| Formula | Symmetry | System | Functional | max. long-lived d moment (PM state) [μ_B] | Largest instantaneous d-shell magnetic moment [μ_B] | Quasiparticle mass enhancement factor m*/m$_{b}$ |
|---|---|---|---|---|---|---|
| γ''-NbNi$_{3}$ | #139 | - | PBEsol+DMFT | 0.100 | 1.742 | 1.255 |
| TiVIr$_{6}$ | #187 | - | PBEsol+DMFT | 0.131 | 1.829 | 1.044 |
| Cu$_{2}$C$_{3}$S$_{3}$ | #2 | - | PBEsol+DMFT | 0.032 | 0.465 | 1.007 |
| W$_{2}$MoCo$_{3}$ | #25 | 6 GPa | PBEsol+DMFT | 0.324 | 1.746 | 1.411 |